Simulation summary

Within DD-r²SCAN, interstitial H in zinc-blende SiGe in F-43m (an ordered alloy, net spin 1 μB at charge 0 and 0 μB at charge -1) (remark: one charge is never the lowest (negative U); from an extrapolated curve; such barriers missed their lab check, and real ones can be far lower) is found to have an Eb,n (classical, CC diagram, q = 0 before capture) of 1.87 eV and a classical hole trapping barrier from configuration-coordinate potential energy curves, defect charge -1 before capture of 0.03 eV. The reaction CH3* + H* → CH4(g) (recombinative desorption) at two bonded surface atoms (Ga-CH3 and As-H) on otherwise unpassivated Al0.5Ga0.5As(110) surface (1.36 nm² cell) was studied in transition-state theory on HSE06-D3(BJ)//r²SCAN+rVV10 (remark: r2SCAN+rVV10 missed its lab check on barriers; a higher saddle may lie on the way; one random arrangement of the alloy), where its decadic logarithm of the kinetic constant for passing over the barrier, k in s⁻¹, at 400 °C equals 1.2, its decadic logarithm of the kinetic constant for passing over the barrier, k in s⁻¹, at 550 °C equals 3.3 and its decadic logarithm of the kinetic constant for passing over the barrier, k in s⁻¹, at 700 °C equals 4.8. Within optB88-vdW on rev-vdW-DF2 geometries, an ordered monolayer of the phosphonic acid C8H19O3P (R-PO(OH)2 → RPO3H* + H*, R = octyl, H* on a surface anion) on bare rutile TiO2(110) (2.61 molecules per nm², 1 per cell) (remark: this kind of calculation missed its lab check; sensitive to the slab's thickness; such changes were mostly too negative) is found to have a work function change upon coating (vacuum level shift, no band bending) of -1.19 eV. Within r²SCAN + T-matrix and Boltzmann transport, a Sc-for-Hf substitution in m-hafnium dioxide (charge -1, no free-carrier scattering, 1e20 defects/cm³) (remark: this method missed its lab check on dopants that give free carriers; the host's anharmonic force constants fit less well than usual) is found to have a mode-averaged phonon scattering rate at 1.5 THz due solely to defect-induced mass disorder of 0.59 ns⁻¹, a mode-averaged phonon scattering rate at 2 THz due solely to defect-induced mass disorder of 1.8 ns⁻¹, a mode-averaged phonon scattering rate at 3 THz due solely to defect-induced mass disorder of 11 ns⁻¹, a mode-averaged phonon scattering rate at 4 THz due solely to defect-induced mass disorder of 35 ns⁻¹, a mode-averaged phonon scattering rate at 6 THz due solely to defect-induced mass disorder of 49 ns⁻¹ and a mode-averaged phonon scattering rate at 8 THz due solely to defect-induced mass disorder of 25 ns⁻¹. Within r²SCAN+rVV10, polar orthorhombic (Pca21) ZrO2 with Lu on 12.5% of the cation sites and compensating vacancies on 3.12% of the O sites (stress-free, one quasi-random Zr28Lu4O62 cell, single domain, axis 1 the long one and 3 along the polarization as counted from fluorite) (remark: not checked against measurements) is found to have a stiffness coefficient C44 of 48 GPa, a stiffness coefficient C55 of 58 GPa and a stiffness coefficient C66 of 95 GPa. Within rev-vdW-DF2, the reaction TaNCl* → TaN* + Cl* on N-terminated ε-TaN(10-11) (remark: this method missed its lab check) is found to have an intrinsic activation energy of the surface step, from the adsorbed reactant of 0.54 eV. A Zn atom (neighbours O at 1.90, 1.91 and 2.00 Å; H at 1.85 Å; nearest metal Zn at 2.74 Å; 1.66 Å from the defect) at an O vacancy holding two H (charge +1; as one H on metal and a hydroxyl; the missing O was bonded to 2 Ga and 2 Zn; nearest metals Zn at 1.7 Å, Ga at 1.9 Å, Ga at 2.3 Å, Zn at 2.5 Å and Ga at 3.4 Å) in amorphous indium gallium zinc oxide with an atomic ratio of In:Ga:Zn = 1:3:2 was studied in DFT-r2SCAN (remark: not checked against measurements; a learned potential made the glass; it may ionize in a larger cell; the isotropic part lacks core polarization; this form is never the stable one in HSE06), where its ⁶⁷Zn isotropic hf coupling equals 136 MHz, its smallest-magnitude principal value of the ⁶⁷Zn hyperfine tensor equals 129 MHz, its ⁶⁷Zn hyperfine principal value (intermediate in magnitude) equals 131 MHz and its ⁶⁷Zn hyperfine coupling Azz (largest-magnitude principal value) equals 150 MHz. An S atom (in a molecule with no bond to the surface; bonded to 3 F) of intact adsorbed SF4 on amorphous Al2O3 with 7.2 OH per nm² (coverage 0.90 per nm²) was studied in r²SCAN ΔSCF on r²SCAN+rVV10 geometries (remark: not checked against measurements; one small patch, and a learned potential made the glass; the surface is metastable, as it has a lower form; partly dissociated, with a bond stretched by over 18%; at best metastable, as a reacted form is lower; less sure, as electrons probably drifted into a level that the hole pulls down; a charge-transfer final state, so the main line may lie higher), where its XPS chemical shift of S 2p3/2 vs. S bonded to 4 F in SF4(g) equals -0.87 eV and its core-hole screening part of the S 2p3/2 CLS relative to S coordinated to 4 F in an isolated SF4 molecule equals -1.96 eV. InGaZnO4 (R3m) with Ti on 25% of the Ga sites (3.1×10²¹ cm⁻³) (crystal with Ga and Zn in separate layers, periodic array of neutral dopants, at the undoped r2SCAN lattice, no spin-orbit coupling) was studied in LAK on r²SCAN geometries (remark: the same calculation in HSE06 missed its lab check; dopant states pin the Fermi level, so the carrier count is an estimate), where its Fermi energy referenced to the VBM equals 3.670 eV, its absorption-edge blueshift equals 1.704 eV, its optical effective mass of electrons m*_opt equals 0.630 mₑ and its bare plasma frequency ωp equals 2.02 eV. dissociation of adsorbed CH3CH(O)CH2NC into adsorbed CH2CH(O)CH2NC and an adsorbed H atom on Ni-terminated δ-Ni2Si(100) (axes b < a < c) was studied in rev-vdW-DF2 (remark: this method missed its lab check), where its intrinsic activation energy of the surface step, from the adsorbed reactant equals 1.00 eV. Within ωB97M-V//ωB97X-D3(BJ), gas-phase bond cleavage in SiOF(OH)⁻ yielding SiO(OH) + F⁻ (remark: not checked against measurements) is found to have a 0 K dissociation energy of 3.95 eV. Within B2GP-PLYP-D3(BJ)//ωB97X-D3(BJ), the gas-phase dissociative ionization e⁻ + InMe2(CF3) → InMe(CF3) + CH3⁺ + 2 e⁻ (remark: not checked against measurements) is found to have an Eth (thermochemical, 0 K) of 12.42 eV. Within harmonic transition-state theory on rev-vdW-DF2, H abstraction from H2O2* by Me-amd* yielding OOH* and HMe-amd* on the (111) surface of iridium (HMe-amd: N,N'-dimethylacetamidine, Me-amd: N,N'-dimethylacetamidinate) (remark: this method missed its lab check on barriers) is found to have a log10(kf/s⁻¹) at 200 °C, per site at unit coverages of 10.4, a log10(kf/s⁻¹) at 300 °C, per site at unit coverages of 10.6 and a log10(kf/s⁻¹) at 400 °C, per site at unit coverages of 10.8. Within transition-state theory on r²SCAN+rVV10, the reaction Hf(NMe2)4 → C8H23HfN4* + H* (by C-H scission; Hf(NMe2)4 = tetrakis(dimethylamido)hafnium) at a full inhibitor layer of benzaldehyde (bound by benzaldehyde → C7H5O* + ½ H2; 2.5 per nm²), less one molecule per cell, on clean (0001) facet of Ru (1.57 nm² cell, gas at 10 Pa) (remark: not checked against measurements; with estimated vibrations) is found to have an Arrhenius activation energy Ea with the adsorbed state as initial state, T = 250 °C of 0.54 eV, a log10 of the prefactor of the reaction from the adsorbed state in s⁻¹ at 250 °C of 13.1, a log10(k/s⁻¹) from the adsorbed state at 250 °C of 7.9, a log10(k_rev/s⁻¹) at 250 °C of 6.9 and a decadic logarithm of the reaction probability per incident molecule at 250 °C of -5.9. Tris(dimethylamino)silane adsorbed on a full inhibitor layer of (dimethylamino)trimethylsilane (bound by SiMe3(NMe2) + H* → SiC3H9* + C2H7N; 2.8 per nm²), less one molecule per cell, on a-SiO2 (4.1 OH/nm²) (1.45 nm² cell) was studied in r²SCAN+rVV10 (remark: one patch of a glass that a learned potential made; the slab has a lower form), where its min. d(H···H) between adsorbate and inhibitor equals 2.17 Å, its z-position of the precursor Si relative to the top heavy atom of the undisturbed layer equals 0.5 Å and its net molecular charge in the adsorbed state (Bader partitioning) equals 0.02 e. Within r²SCAN + Boltzmann transport with a constant mean free path, Nb2GaC MAX phase in P63/mmc (r2SCAN structure) (remark: not checked against measurements) is found to have a transverse orbital magnetoresistance ratio averaged over three axes for field times mean free path of 100 T nm of 1.0 %, a transverse orbital magnetoresistance ratio averaged over three axes for field times mean free path of 1000 T nm of 26 %, an orbital contribution to the longitudinal magnetoresistance at Bλ = 100 T nm, averaged over x, y and z of 0.53 % and an orbital contribution to the longitudinal magnetoresistance at Bλ = 1000 T nm, averaged over x, y and z of 12 %. Sn-doped polar orthorhombic HfO2 (Pca2₁) with Sn on 25% of cation sites (stress-free, one quasi-random Hf24Sn8O64 cell, single domain, axis 1 the long one and 3 along the polarization as counted from fluorite) was studied in DFT-PBEsol (remark: not checked against measurements), where its e33 equals -2.56 C m⁻², its e31 equals -4.12 C m⁻², its e32 equals -2.15 C m⁻², its e15 equals -0.66 C m⁻² and its e24 equals 0.24 C m⁻². Within PBE0-D3(BJ)/SMD//B3LYP-D4 with 12 explicit outer waters, the loss of H⁺ from [In(H3SiO4)(H2O)5]²⁺ to form [In(H3SiO4)(OH)(H2O)4]⁺ in aqueous solution (ligand, in any protonation state: silicate) (remark: the same calculation in ωB97M-V/SMD missed its lab check; the method's mean absolute error on like measurements is 2.2 log units) is found to have a pK_a at 25 °C of -0.4. Within B2GP-PLYP-D3(BJ)//ωB97X-D3(BJ), the gas-phase electron-impact dissociative ionization e + MoCl2(NH2) → MoCl2⁺ + NH2 + 2e (remark: not checked against measurements) is found to have an Eth (thermochemical, 0 K) of 12.26 eV. Within r²SCAN+rVV10//rev-vdW-DF2, the reaction Mo(NH3)(CO)2* → Mo(NH2)(CO)2* + H* on Mo/N-terminated β-Mo2N(001) (remark: this method puts whole depositions too far uphill; the surface itself rearranges) is found to have a reaction energy E_rxn, non-interacting separate adsorbates of -0.44 eV. Within HSE06 on r²SCAN geometries, an O atom (bonded to 2 In and 1 Ga; 3.38 Å from the defect) at interstitial H (charge -1; as a hydroxyl; nearest metals Zn at 2.2 Å, In at 2.4 Å, In at 2.6 Å, Ga at 2.7 Å and Zn at 3.2 Å) in amorphous indium gallium zinc oxide with an atomic ratio of In:Ga:Zn = 4:1:1 (remark: such values missed their lab check; a learned potential made the glass; the structure isn't a minimum in HSE06; metals trap two of the electrons, and in HSE06 such forms are almost never as stable as charge +1; includes a lasting rearrangement of the glass) is found to have a ¹⁷O NMR quadrupolar coupling parameter C_Q of 5.29 MHz. A Mo-for-Ba substitution in tetragonal perovskite barium titanium oxide was studied in DFT-r2SCAN (remark: the perfect host is probably unstable at 0 K; the spin is unsure), where its number of unpaired electrons in the +4 charge state equals 0.0, its number of unpaired electrons in the +3 charge state equals 1, its number of unpaired electrons in the +2 charge state equals 2, its μ_Mo in the PAW sphere at defect charge state q = +3 equals 0.86 Bohr magnetons and its μ_Mo in the PAW sphere at defect charge state q = +2 equals 1.68 Bohr magnetons. Within HSE06-D3(BJ)//r²SCAN+rVV10, the reaction O-H* + MoO2Cl2 → O-MoO2Cl* + HCl at a full inhibitor layer of (dimethylamino)trimethylsilane (bound by SiMe3(NMe2) + H* → SiC3H9* + C2H7N; 2.7 per nm²) on amorphous WO3 with 4.1 OH per nm² (a model of tungsten's native oxide) (1.46 nm² cell) (remark: not checked against measurements; from a constrained structure, not a true saddle; one patch of a glass that a learned potential made; the products lie above the transition state) is found to have an energy of the transition state with respect to the separated reactants of 0.90 eV and a TS energy on the inhibited surface relative to that on the uninhibited surface, each at its best site of 1.22 eV. A surface Mo atom (bonded to H, O and 10 Mo; 1.1 Å below the adsorbate-free surface's top heavy atom) beside reacted HCl (split into Cl (on Mo) and H (on Mo)) on O(2×1)/Mo(110) with threefold-hollow adsorption at θ_O = 0.5 (coverage 0.89 per nm²) was studied in r²SCAN+rVV10 (remark: other products may be lower), where its r(Mo-H) equals 1.85 Å, its r(Mo-O) equals 2.04 Å, its shortest Mo-Mo bond distance equals 2.66 Å and its longest Mo–Mo bond length equals 3.19 Å.